At the ωB97M-V/SMD//B3LYP-D4 level, the aqueous cleavage of the Si-C bond of Si(OH)3-CH2SiH3 (a cluster model of SiC or SiCO) by water (helped by NH3) (3 additional explicit water molecules, 1 M etchant, associative mechanism) (remark: this method missed its lab check) shows a Gibbs free energy barrier at 25 °C (largest rise from the reactants or any preceding minimum) of 134.7 kJ/mol, a per-bond log10 TST rate (rate in s⁻¹) for 1 M etchant at T = 25 °C of -10.8 and an Eyring log(k_2/M⁻¹ s⁻¹) per bond at 25 °C and infinite dilution of -10.8.
According to DD-PBE0 on HSE06 geometries, the C_O-B_Si associate in α-quartz SiO2 (charge state -1, total spin 1, approximate point group C1) (remark: such values missed their lab check; not corrected for spin contamination) has a spin-spin contribution to the zero-field splitting D of 24129 MHz and a magnitude of the zero-field splitting parameter E (spin-spin contribution only) of 176 MHz.
According to r²SCAN+rVV10, a freestanding (0001)-oriented film of wurtzite AlN (P63mc, 7 cation layers thick) (before adsorption) (remark: this method missed its lab check; it may have no barrier to the lower form; only metastable) has a relaxation of the metal-layer spacing d_1,2 compared with the bulk crystal (first layer on the positive side of the polarization) of 0.4 %, a relaxation of the metal-layer spacing d_2,3 compared with the bulk crystal (first layer on the positive side of the polarization) of -1.4 %, a relaxation of the metal-layer spacing d_3,4 compared with the bulk crystal (first layer on the positive side of the polarization) of -1.5 %, a relaxation of the metal-layer spacing d_4,5 compared with the bulk crystal (first layer on the positive side of the polarization) of -1.5 %, a relaxation of the metal-layer spacing d_5,6 compared with the bulk crystal (first layer on the positive side of the polarization) of -1.3 % and a relaxation of the metal-layer spacing d_6,7 compared with the bulk crystal (first layer on the positive side of the polarization) of -1.5 %.
According to B2GP-PLYP-D3(BJ)//ωB97X-D3(BJ), the gas-phase dissociative electron attachment e⁻ + C2H4 → C2H3 + H⁻ (parent molecule: ethylene) (remark: not checked against measurements) has a thermochemical threshold at 0 K of 4.13 eV.
According to LAK on r²SCAN geometries, a Zn atom (neighbours O at 1.95, 1.97, 1.99 and 2.16 Å; H at 1.75 Å; nearest metal Ga at 2.85 Å; 1.75 Å from the defect) at interstitial H (charge 0; as H on metal; nearest metals Zn at 1.7 Å, Ga at 2.8 Å, Ga at 2.8 Å, Zn at 3.0 Å and Zn at 3.1 Å) in a-InGaZnO (In:Ga:Zn = 1:3:2) (remark: a learned potential made the glass; the structure isn't a minimum in HSE06; the isotropic part lacks core polarization; this form is never the stable one in HSE06) has a contact hyperfine coupling to the Zn-67 nucleus of -53.0 MHz, a ⁶⁷Zn hyperfine tensor eigenvalue closest to zero of -36.5 MHz, an intermediate-magnitude principal value of the ⁶⁷Zn hyperfine tensor of -49.1 MHz and a zinc-67 principal hyperfine parameter A of largest magnitude of -73.6 MHz.
At the rev-vdW-DF2 level, dissociation of adsorbed H2O into adsorbed OH and an adsorbed H atom on Ni-terminated δ-Ni2Si(100) (axes b < a < c) shows a length of the breaking O-H bond in the transition state of 1.38 Å, an imaginary frequency of the transition state (magnitude, rigid slab) of 961 cm⁻¹, a net adsorbate charge at the transition state from Bader analysis of -0.43 e and a ZPVE correction to the forward barrier height of -0.19 eV.
According to B2GP-PLYP-D3(BJ)//ωB97X-D3(BJ), gaseous ZnMe(CF3) (name: methyl(trifluoromethyl)zinc) has a vertical ionisation energy (VIE) of 10.46 eV.
At the B3LYP-D4/C-PCM with no outer waters level, [Sr(C4H4O6)(H2O)7](aq) (capped square antiprismatic, singlet, ligand bound by 2 carboxyl O, protonated at alcohol O ×2; ligand, in any protonation state: L-tartrate) shows a shortest Sr–O(carboxyl) bond length of 2.602 Å, a longest bonded Sr–O(carboxy) distance of 2.651 Å, a shortest Sr–OH2 bond length of 2.649 Å and a largest Sr–O_w bond distance of 2.759 Å.
According to a mean-field microkinetic model on r²SCAN+rVV10//rev-vdW-DF2 (worse than guessing on published processes), Al3Sc-on-Al3Sc(111) atomic layer deposition (thermal, Al/Sc-terminated substrate, Sc(C5H7O2)3 → Al(CH3)3 → H2) (doses: 10 Pa for 2 s then 100 Pa for 10 s then 100 Pa for 10 s, with 5 s purges, acac: acetylacetonate) (remark: this model missed its lab check; the model has no sink for the precursor's carbon, so any that stays limits growth; saturation is unsure, as dense layers rebuild the surface; the cycles deposit an excess of the co-reactant's metal, with solid C favoured; the co-reactant alone keeps depositing its own metal) has a net per-cycle Al growth at 300 °C of 2.4 atoms/nm², a net per-cycle Sc growth at 300 °C of 0.00 atoms/nm², a net per-cycle Al growth at 400 °C of 71 atoms/nm² and a net per-cycle Sc growth at 400 °C of 0.051 atoms/nm².
At the r²SCAN on r²SCAN+rVV10 geometries level, an isolated slab with 6 metal-atom layers built from bulk P42/nmc HfO2 in the (101) orientation (3.6 × 3.6 × 5.2 Å cell setting, bare surfaces, 2 Hf replaced by Al in the 2nd cation layer and 1 O removed from the slab per 45 Å² cell) (remark: not checked against measurements; the doped film is only metastable) shows a reaction energy for Al doping from corundum with monoclinic HfO2 as the by-product of 0.540 eV per Al and a change in vacuum-level discontinuity on dopant incorporation (surface near the dopants minus remote surface) of -0.84 eV.
At the r²SCAN level, wurtzite ZnO with Mg on 16.7% of the cation sites ((0001) film at 0% biaxial strain, one quasi-random Zn40Mg8O48 cell, single domain) (remark: the same calculation in r2SCAN+rVV10 missed its lab check) shows an effective thin-film piezoelectric coefficient d33,f (substrate-clamped, along the surface normal) of 6.27 pm/V.
At the PBEsol (partly with r²SCAN force constants) + T-matrix and Boltzmann transport level, the N_O defect in rutile SnO2 (P42/mnm) (defects of charge -1, no scattering by free electrons or holes, mean over crystal directions) (remark: the same calculation in r2SCAN missed its lab check on dopants that give free carriers; the defect's scattering is probably a little low) shows a κ_L at 300 K with 1 × 10¹⁷ defects/cm³ of 38.4 W m⁻¹ K⁻¹, a κ_ph (T = 300 K, n_def = 1 × 10¹⁸ cm⁻³) of 38.3 W m⁻¹ K⁻¹, a lattice thermal conductivity (LTC) with 1 × 10^19 defects/cm^3 at T = 300 K of 38.1 W m⁻¹ K⁻¹, a κ_L at 300 K with 1 × 10²⁰ defects/cm³ of 36.1 W m⁻¹ K⁻¹ and a lattice part of the thermal conductivity at 300 K with 1 × 10²¹ defects per cm³ of 26.8 W m⁻¹ K⁻¹.
At the HSE level, the Si_i-B_Si associate in Si (charge 0, spin 1/2, about Cs symmetry, nucleus: B with 4 Si at 1.98 to 2.14 Å, part of the defect and with the most spin) (remark: this charge is never the stable one; in a test radical the isotropic part was over 25% off the all-electron value) shows a ¹¹B isotropic HFCC of 35.5 MHz and an axial part b of the boron-11 hyperfine tensor (where A∥ = a + 2b) of 21.2 MHz.
According to HSE06 on r²SCAN+rVV10 geometries, polar orthorhombic (Pca21) HfO2 with La on 3.12% of the cation sites and Ta on 3.12% of the cation sites (unstressed, one Hf30LaTaO64 SQS, uniform polarization inversion, polar → tetragonal → reversed polar) (remark: not checked against measurements) has a transition-state energy for polarization switching, relative to the initial polar state of 71.2 meV per formula unit.
According to ωB97M-V//ωB97X-D3(BJ), the gas-phase dissociative ionization e⁻ + ZrCp(NH2)3 → Zr(NH2)3⁺ + Cp + 2 e⁻ (remark: not checked against measurements) has a thermochemical threshold at 0 K of 9.86 eV.
At the r²SCAN with semicore states level, a Zn atom (bonded to 4 O at 1.92 to 2.04 Å) in InGaZnO4 (amorphous, low density, 4.75 g/cm³) (non-defective cell, melt-quench realization 1) (remark: such values missed their lab check; a learned potential made the glass) shows a ⁶⁷Zn C_Q of 23.5 MHz.
In experiments on Ge (Fd-3m), the defect level above the valence band is 0.1 eV (for Zn, acceptor, second level) and the defect level above the valence band is 0.035 eV (for Zn, double acceptor, first level). According to r²SCAN with HSE06 band edges, Zn on Ge's site in diamond-cubic Ge (Fd-3m) (remark: an unsure finite-size correction; spin-orbit coupling matters here, and is left out; this method missed its lab check) has a charge-state transition level (−/2−) referenced to the VBM of 0.26 eV and a charge-state transition level (−/2−) under the CBM of 0.50 eV.
At the r²SCAN level, an In atom (bonded to 6 O; 3.90 Å from the defect) at an O vacancy holding one H (charge +1; as H on metal; the missing O was bonded to 1 In, 1 Ga and 1 Zn; nearest metals Ga at 1.8 Å, In at 2.3 Å, Zn at 2.6 Å, Ga at 3.3 Å and Zn at 3.5 Å) in a-InGaZnO (In:Ga:Zn = 2:1:1) (remark: such values missed their lab check, which had only other elements; a learned potential made the glass) shows a ¹¹⁵In NQCC (C_Q) of 239 MHz and a η (EFG) of 0.72.
At the r²SCAN-D4//ωB97X-D3(BJ) level, the splitting of a free WOBr4 molecule into neutral WOBr3 and Br fragments (remark: not checked against measurements) shows a bond dissociation energy D_0 of 2.36 eV.
At the optB88-vdW//rev-vdW-DF2 level, atomic H coadsorbed with 7.9 preadsorbed Cl atoms per nm² on Ru(0001) (supercell area of 1.02 nm²) (remark: the same calculation in rev-vdW-DF2 missed its lab check on clean surfaces) shows a formation energy with H2(g) as the reference state of 0.00 eV and a change in adsorbate binding energy from the clean surface (positive = weakened, negative = strengthened) of 0.56 eV.
According to HSE06 on r²SCAN geometries, a Zn atom (neighbours O at 1.93, 1.96 and 2.00 Å; H at 1.72 Å; nearest metal Zn at 2.65 Å; 1.72 Å from the defect) at interstitial H (charge -1; as H on metal; nearest metals Zn at 1.7 Å, Zn at 1.9 Å, Zn at 2.3 Å, Zn at 2.6 Å and Zn at 3.1 Å) in In-Zn-O in the amorphous phase (In:Zn at. ratio 1:5) (remark: such values missed their lab check; a learned potential made the glass; usually not the lowest form at this charge; the sign means little, as η is near 1) has a ⁶⁷Zn C_Q of -15.6 MHz and a η (EFG) of 0.87.
At the LDA on rescaled PBEsol geometries level, the (1 1 -2 10) face of hexagonal Co (P63/mmc) (vicinal to (0001), no surface reconstruction) (remark: not checked against measurements) shows a specific surface energy of 3.21 J m-2.
According to HISS, O_i defect in amorphous In-Ga-Zn oxide, cation ratio In:Ga:Zn = 2:1:3 (at a site where it rests at charge 0 as a peroxide ion, with O bonded to Zn at 1.95 Å, Zn at 1.97 Å, Zn at 2.43 Å, and O bonded to Zn at 1.95 Å, In at 2.22 Å) (remark: a learned potential made the glass; not checked against measurements, and a related check on crystals missed; a single hole may be bound too weakly; one site in one model; a lower form of another sort isn't counted) has an effective electron–electron correlation energy U of -2.13 eV.
According to RPBE on rescaled r²SCAN geometries, the Cl_Cu–S_Cu defect pair in cubic Cu (Fm-3m) (108-site supercell, 3.03 Å apart, on lattice sites 2.53 Å apart, sharing no host neighbours) (remark: the same calculation in r2SCAN missed its lab check on indium's pairs in Cu and Ag; the interaction reaches far, so further shells and periodic images may matter) has a binding energy of the complex (positive if association is favoured) of 0.418 eV.